First-principles data

According to LC-ωPBE-D3(BJ)/SMD//B3LYP-D4, the cleavage of the Si–O bond by HF in water for the Si(OH)3-OSiH3 cluster model of SiO2 (3 further explicit waters, etchant at 1 mol/L, associative path) (remark: this method missed its lab check; in ωB97M-V/SMD it lies below a neighboring minimum, so is no barrier from that side) has a ΔG‡(TS2, H transfer) measured from the separated reactants at 25 °C of 39.9 kJ mol⁻¹ and a TS3 free energy vs. free reactants (Si-O bond rupture, 25 °C) of 46.5 kJ mol⁻¹. At the scalar-relativistic ωB97M-V level, the strontium–iodine neutral-atom pair in isolation (lowest electronic state found, relative to the separate atoms) (remark: not checked against measurements) shows an interatomic potential energy U(r) at r = 1.4 Å of 63.68 eV, an interatomic potential energy U(r) at r = 1.5 Å of 45.87 eV, an interatomic potential energy U(r) at r = 1.6 Å of 32.70 eV, an interatomic potential energy U(r) at r = 1.8 Å of 15.99 eV, an interatomic potential energy U(r) at r = 2 Å of 6.705 eV and an interatomic potential energy U(r) at r = 2.2 Å of 1.627 eV. At the r2SCAN on HSE06 geometries level, Si-site P paired with a C vacancy defect in 4H-silicon carbide (4H polytype, charge +2, spin 1/2, on the quasi-cubic site of C and the quasi-cubic site of Si, about C3v symmetry, nucleus: Si with 4 C at 1.87 to 1.93 Å, 3.05 Å from the atom with the most spin, mean of 3 alike) (remark: the isotropic part lacks core polarization) shows an isotropic HFCC of ²⁹Si of -25.6 MHz and a silicon-29 dipolar hyperfine coupling constant (A∥ − A_iso)/2 of -3.78 MHz. According to r2SCAN, Al-site C paired with the H interstitial in α-alumina (charge 0, C3 symmetry, local vibrational mode: the 3rd highest of 4) (remark: its lab check passed, but had no case like this) has a Δω_harm (H→D at the defect) of -21.8 cm^-1, a H/D wavenumber ratio in the harmonic approximation on deuteration of the defect of 1.022 and a Δω_harm (¹²C→¹³C at defect C) of -21.8 cm^-1. According to ωB97M-V without VV10//ωB97X-D3(BJ), gaseous AlH2(tBu) (name: (tert-butyl)dihydridoaluminium) has an electric dipole moment of 0.67 D. At the HSE06 level, F-decorated O vacancy near the interface of amorphous SiO2 on amorphous InGaZnO4 (interface model 2) (0.4 Å into the amorphous SiO2 from interface 1) (remark: one site in one model) shows a net magnetic moment (spin only) in charge state -1 of 0.00 μB, a shortest bond length of the F atom, to Si, charge state -1 of 1.615 Å and an IAO charge of the F atom, charge state -1 of -0.50 e. At the rev-vdW-DF2 level, an adlayer of HCOO on Ir(211) (1.09 nm² cell) shows an eΦ at an adsorbate coverage of 0.9 per nm² of 5.11 eV, an adsorbate Bader charge, averaged over the adlayer, at 0.9 adsorbates/nm² of -0.50 e, an eΦ at an adsorbate coverage of 2.7 per nm² of 4.45 eV, an adsorbate Bader charge, averaged over the adlayer, at 2.7 adsorbates/nm² of -0.50 e, an eΦ at an adsorbate coverage of 3.7 per nm² of 4.32 eV and an adsorbate Bader charge, averaged over the adlayer, at 3.7 adsorbates/nm² of -0.51 e. At the r2SCAN level, an In atom (bonded to 5 O; 2.17 Å from the defect) at an O vacancy (charge 0; the missing O was bonded to 3 In and 1 Ga; nearest metals In at 1.7 Å, In at 2.2 Å, Ga at 2.2 Å, In at 2.3 Å and Ga at 3.5 Å) in InGaZnO4 with an amorphous structure (remark: such values missed their lab check, which had only other elements; a learned potential made the glass; it may ionize in a larger cell) shows a ¹¹⁵In NQCC (C_Q) of -147 MHz and a quadrupolar asymmetry of 0.86. At the r2SCAN+rVV10 level, the ligand transfer F* + Al(C2H5)3 → C2H5* + AlF(C2H5)2, which hands C2H5 to a top Ga atom (originally bonded to 3 F and 2 O) on fluorinated β-Ga2O3(010), with 11.6 F per nm² (1.37 nm² cell) (remark: this method missed its lab check on barriers; a ligand has nearly transferred in the adsorbed state; the saddle may be that of another motion; the surface is metastable, as it has a lower form) shows an activation energy Ea, referenced to the adsorbed state of 0.30 eV. At the r2SCAN on r2SCAN+rVV10 geometries level, the reaction P=O + HF → P(F)-OH of one molecule with one P=O bond in borophosphosilicate glass (BPSG) with 3 B and 2 P atoms per 14 Si atoms (Si28B6P4O75 cell) (lowest found in a search over such bonds) (remark: barely checked against measurements; the glass is a bond-switching model; probably about 0.2 eV too low, to judge by coupled cluster on molecules) shows a barrier height ΔE‡ relative to the infinitely separated molecule and glass of 0.14 eV. At the r2SCAN level, an In atom (bonded to 6 O; 2.77 Å from the defect) at an O vacancy holding two H (charge +2; as one H on metal and a hydroxyl; the missing O was bonded to 1 In, 1 Ga and 1 Zn; nearest metals Ga at 1.8 Å, Zn at 2.1 Å, In at 2.1 Å, Ga at 3.0 Å and Zn at 3.6 Å) in amorphous In-Ga-Zn oxide (In:Ga:Zn = 2:1:1) (remark: such values missed their lab check, which had only other elements; a learned potential made the glass; includes a lasting rearrangement of the glass; the sign means little, as η is near 1) shows a ¹¹⁵In NQCC (C_Q) of -148 MHz and a quadrupolar asymmetry of 0.98. At the PBE0-D3(BJ)//ωB97X-D3(BJ) level, the gas-phase EI fragmentation AsH2(CF3) + e⁻ → [AsH(CF3)]⁺ (rearrangement ion) + H + 2e⁻ (remark: not checked against measurements) shows a reaction threshold energy from thermochemistry at 0 K of 11.91 eV. According to rev-vdW-DF2, the band of the antisymmetric Si-O stretch of O bonded to two Si (one mode per cell) at the reacting site before the step O-H* + O-SiCl3* → (O)2SiCl2* + HCl (earlier: SiCl4 binds at O-H and loses Cl as HCl) on amorphous SiO2 slab bearing 4.1 OH per square nanometer of surface (1.5 nm² cell) (remark: such values missed their lab check in r2SCAN+rVV10; one small patch, and a learned potential made the glass) has an ω_harm of 1073 cm^-1. At the ωB97M-V//ωB97X-D3(BJ) level, the gas-phase dissociation Te(OH)(OiPr)⁻ → Te(OH) + OiPr⁻ (remark: not checked against measurements) shows a 0 K dissociation energy of 1.78 eV. At the HSE06 level, a Ga dangling bond (backed by two As and one O) with Si in place of the Ga near the interface of Al2O3 on cation-terminated In0.5Ga0.5As(001) (0.4 Å into the In0.5Ga0.5As from interface 1, the upper cation-terminated (001) face of In0.5Ga0.5As against Al2O3) (remark: one site in one model; this method missed its lab check) shows a one third of the trace of the 29Si hyperfine tensor A, atom with the most spin, charge state -1 of -117.0 MHz. At the transition-state theory on rev-vdW-DF2//r2SCAN+rVV10 level, the reaction [C2HN3]H* + RuO4 → [C2HN3]ORuO2(OH)* at a full inhibitor layer of 1,2,4-triazole (bound by triazole + NH2* → C2H2N3* + NH3; 3.4 per nm²), less one molecule per cell, on NH2/NH-terminated amorphous Si3N4 (4.3 NH2/nm², 4.3 NH/nm²) (1.16 nm² cell, gas at 10 Pa) (remark: not checked against measurements; its edge-sharing tetrahedra may be unusually reactive; one patch of a glass that a learned potential made; the slab has a lower form; with estimated vibrations) shows an activation energy for reaction out of the adsorbed state from the Arrhenius equation at 250 °C of 1.04 eV, a lg(k/s⁻¹) for the reaction starting from the adsorbed state, 250 °C of 1.9, a base-10 logarithm of the reverse rate coefficient in s⁻¹ at 250 °C of -4.6 and a log10 of the reaction probability per surface collision at 250 °C of -9.6. At the RPBE level, Ti at the Σ19 (331)[1-10] symmetric tilt grain boundary in fcc Cu (one solute atom per 1.11 nm²) (remark: only its sign in r2SCAN was checked against measurements) shows a solute-induced change in the work of separation per solute atom in the Rice-Wang model, lowest-energy site on either fracture surface (negative = embrittling) of 0.04 eV. At the rev-vdW-DF2 level, *Mo(NH)I3 + *H → *Mo(NH)I2 + *HI over Mo/N-terminated β-phase Mo2N(001) (remark: this method missed its lab check; the program warned about an electronic state; close to its periodic image, so may depend on the cell's size; only an estimate, as no saddle converged) shows an activation barrier from reactants adsorbed at infinite separation of 2.48 eV. According to PBEsol on r2SCAN geometries, Mn on Zn's site at the intrinsic stacking fault on (111) in ZnSe [F-43m] (charge 0) (remark: not checked against measurements) has a segregation energy at the site closest to the fault plane (negative = bound) of -0.015 eV. At the ωB97M-V//ωB97X-D3(BJ) level, the gas-phase insertion Pt(MeCp)(CH3)3 + SiH2 → Pt(SiH2CH3)(MeCp)(CH3)2 (remark: this method missed its lab check on activation energies; a lower saddle may exist) shows an enthalpy of activation at 298 K (singlet pathway, from separated reactants) of 11.1 kJ mol⁻¹. At the transition-state theory on RPBE//r2SCAN+rVV10 level, the reaction H* + H* → H2(g) (recombinative desorption) at the two atoms of one dimer (Ge-H and Si-H) on otherwise uncovered germanium (001) surface with 2×1 periodicity (2.56 nm² cell) (remark: r2SCAN+rVV10 missed its lab check on barriers; a higher saddle may lie on the way; other bonds change too; the surface rearranged as it relaxed) shows a log10 of the rate constant in s⁻¹ at 300 °C of -1.5, a log10 of the rate constant in s⁻¹ at 400 °C of 0.8 and a log10 of the rate constant in s⁻¹ at 500 °C of 2.4. According to scalar-relativistic r2SCAN, the helium–xenon neutral-atom pair in isolation (lowest electronic state found, spin-unrestricted) has an expectation value of the S² operator with the atoms 0.35 Å apart of 0.05, an expectation value of the S² operator with the atoms 0.4 Å apart of 0.60, an expectation value of the S² operator with the atoms 0.45 Å apart of 0.83, an expectation value of the S² operator with the atoms 0.5 Å apart of 0.32, an expectation value of the S² operator with the atoms 0.6 Å apart of 0.00 and an expectation value of the S² operator with the atoms 0.7 Å apart of 0.00. At the r2SCAN+rVV10 on rescaled rev-vdW-DF2 geometries level, Al/Ni-terminated NiAl(110) with one Ni atom 0.2 Å below the surface replaced by Ga (Ga relaxes off the site) (remark: the same calculation in rev-vdW-DF2 missed its lab check on pure metals) shows an E_f(Ga_Ni) vs. GaH3(g) − 3/2 H2(g) and FM solid Ni of -1.30 eV and a segregation energy ΔE_seg referenced to a like site 4.2 Å beneath the surface (negative values favour this site) of -1.66 eV. At the PBEsol ΔSCF on r2SCAN+rVV10 geometries level, a C atom (in C9H24HfN3; bonded to 3 H and C; one of 3 alike) of the adsorbed product of the step O-H* + Hf(NEtMe)4 → O-Hf(NEtMe)3* + HNEtMe on OH-terminated m-HfO2(-111) (terminal OH: 2.3 nm⁻², bridging OH: 2.3 nm⁻²) (coverage 0.76 per nm²) (remark: not checked against measurements; the product may have lower forms) shows a C 1s XPS chemical shift with respect to C bonded to 3 H and one C in gaseous tetrakis(ethylmethylamido)hafnium of -0.15 eV.